{"formula": "GaS", "sg": "R-3m", "case": "Ga-site Te, 1 in 14", "xc": "rVV10", "M_tot per cell [Bohr magnetons]": 1, "maximum site-projected spin moment [Bohr magnetons]": 0.276}
{"formula": "GeS2", "sg": "I-42d", "case": "Ge-site Rh, 1 in 10", "xc": "r2SCAN", "M_tot per cell [Bohr magnetons]": 0.999, "maximum site-projected spin moment [Bohr magnetons]": 0.489}
{"formula": "stannite Cu2ZnGeS4", "case": "Ge-site W, 1 in 4", "xc": "PBEsol", "remark": "doubtful: the moment doesn't fit the electron count, so bands are partly filled on this k-mesh", "M_tot per cell [Bohr magnetons]": 0.797, "maximum site-projected spin moment [Bohr magnetons]": 0.413}
{"formula": "HgZn4S2Te3", "sg": "Cm", "case": "Zn-site Sb (site 1 of 4), 1 in 12", "xc": "PBEsol", "remark": "doubtful: the moment doesn't fit the electron count, so bands are partly filled on this k-mesh", "M_tot per cell [Bohr magnetons]": 0.795, "maximum site-projected spin moment [Bohr magnetons]": 0.175}
{"formula": "K4BeAs2", "sg": "R-3m", "case": "neutral antisite Be on the As sublattice, 49-atom cell", "xc": "mTASK", "M_tot per cell [Bohr magnetons]": 3, "maximum site-projected spin moment [Bohr magnetons]": 0.504}
{"formula": "cubic ZrV2O7", "sg": "Pa-3", "case": "Zr-site In, 1 in 4", "xc": "LDA+U", "M_tot per cell [Bohr magnetons]": 0.996, "maximum site-projected spin moment [Bohr magnetons]": 0.067}
{"formula": "AgAlSe2O8", "sg": "C2/m", "case": "Se-site Ta, 1 in 8", "xc": "r2SCAN+D3(BJ)", "M_tot per cell [Bohr magnetons]": 1, "maximum site-projected spin moment [Bohr magnetons]": 0.372}
{"formula": "Ti8Co3Ag", "sg": "P4/mmm", "case": "Ag-site Cd, 1 in 4", "xc": "r2SCAN", "remark": "doubtful", "M_tot per cell [Bohr magnetons]": 6.239}
{"formula": "Ba2Ag5BiS6", "sg": "C2/m", "case": "S-site As (next to 3 Ag, 2 Ba and 1 Bi), 8.33% As", "xc": "HSE06", "remark": "doubtful", "M_tot per cell [Bohr magnetons]": 0.000, "maximum site-projected spin moment [Bohr magnetons]": 0.000}
{"formula": "CoB2SnO6", "sg": "R-3", "case": "O-site F, 1 in 18", "xc": "LDA", "M_tot per cell [Bohr magnetons]": 8, "maximum site-projected spin moment [Bohr magnetons]": 2.415}
{"formula": "Fr2ScTlBr6", "sg": "Fm-3m", "case": "neutral Tl self-interstitial, 30-atom cell", "xc": "TM", "remark": "doubtful: the run may have ended in a false, metastable or unconverged electronic or spin state", "M_tot per cell [Bohr magnetons]": 0.320}
{"formula": "In6Al2P7Sb", "sg": "R3m", "case": "neutral vacant In site (site 6 of 6), 48-atom cell", "xc": "SCAN+rVV10", "remark": "doubtful: the moment doesn't fit the electron count, so bands are partly filled on this k-mesh", "M_tot per cell [Bohr magnetons]": 1.75, "maximum site-projected spin moment [Bohr magnetons]": 0.330}
{"formula": "Al6C3N2", "sg": "R-3m", "case": "Al-site Rh (next to 1 N), 1 in 24", "xc": "N12", "remark": "doubtful: the moment doesn't fit the electron count, so bands are partly filled on this k-mesh", "M_tot per cell [Bohr magnetons]": 0.558, "maximum site-projected spin moment [Bohr magnetons]": 0.246}
{"formula": "β-Ga2O3", "sg": "C2/m", "case": "Ni substituting for Ga (6-fold site), 12.5% Ni", "xc": "PBEsol", "M_tot per cell [Bohr magnetons]": 1, "maximum site-projected spin moment [Bohr magnetons]": 0.738}
{"formula": "Cu2NiSnO4", "sg": "P2/m", "case": "Cu-site Co (site 2 of 2), 12.5% Co", "xc": "PBEsol", "M_tot per cell [Bohr magnetons]": 10, "maximum site-projected spin moment [Bohr magnetons]": 1.825}
{"formula": "TiCoCuSn", "sg": "F-43m", "case": "Sn-site Bi, 1 in 8", "xc": "r2SCAN+rVV10", "remark": "doubtful: the moment doesn't fit the electron count, so bands are partly filled on this k-mesh", "M_tot per cell [Bohr magnetons]": 1.214, "maximum site-projected spin moment [Bohr magnetons]": 0.781}
{"formula": "D022 TiAl3", "sg": "I4/mmm", "case": "Mn substituting for Ti, 1 in 9", "xc": "HISS", "remark": "doubtful", "M_tot per cell [Bohr magnetons]": 4.644}
{"formula": "beta-Mg2SiO4", "case": "Si-site As, 1 in 4", "xc": "EV93", "M_tot per cell [Bohr magnetons]": 0.998, "maximum site-projected spin moment [Bohr magnetons]": 0.258}
{"formula": "Y2Sc3In3N8", "sg": "Cmm2", "case": "neutral vacant Sc site (site 1 of 2), 32-atom cell", "xc": "LDA", "remark": "doubtful: the moment doesn't fit the electron count, so bands are partly filled on this k-mesh", "M_tot per cell [Bohr magnetons]": 1.51, "maximum site-projected spin moment [Bohr magnetons]": 0.326}
{"formula": "InSiTe3", "sg": "P-31m", "case": "Te-site Mn, 1 in 18", "xc": "r2SCAN+D3(BJ)", "remark": "doubtful: the moment doesn't fit the electron count, so bands are partly filled on this k-mesh", "M_tot per cell [Bohr magnetons]": 3.25, "maximum site-projected spin moment [Bohr magnetons]": 4.082}
{"formula": "V2Sn2S5Se3", "sg": "Pm", "case": "Se-site As (site 2 of 3), 1 in 6", "xc": "r2SCAN+D3(BJ)", "M_tot per cell [Bohr magnetons]": 4.745, "maximum site-projected spin moment [Bohr magnetons]": 1.403}
{"formula": "cubic SnTe", "case": "Sn-site Zr, 1 in 16", "xc": "PBEsol", "remark": "doubtful: the moment doesn't fit the electron count, so bands are partly filled on this k-mesh", "M_tot per cell [Bohr magnetons]": 0.550, "maximum site-projected spin moment [Bohr magnetons]": 0.301}
{"formula": "Nb6Mn3O11", "sg": "P-3m1", "case": "neutral Nb vacancy, 40-atom cell", "xc": "r2SCAN", "remark": "not the ground state", "M_tot per cell [Bohr magnetons]": 29, "maximum site-projected spin moment [Bohr magnetons]": 4.353}
{"formula": "α-NiMoO4", "case": "Ni-site Cr (site 2 of 2), 1 in 4", "xc": "OFR2", "M_tot per cell [Bohr magnetons]": 8, "maximum site-projected spin moment [Bohr magnetons]": 2.614}